Calculated properties

A surface Si atom (bonded to Si and 2 Ge, and to N of the adsorbate; 0.6 Å below the adsorbate-free surface's top heavy atom) beside intact adsorbed aniline on p(2×2) asymmetric-dimer phase of clean Si₀.₅Ge₀.₅(100) (0.82 nm⁻² coverage) was studied in r²SCAN+rVV10 (remark: one random arrangement of the alloy), where its bond length Si-Si equals 2.34 Å, its shortest bond length Si-Ge equals 2.40 Å, its longest bond length Si-Ge equals 2.51 Å and its bond length Si-N (to the adsorbate) equals 1.98 Å.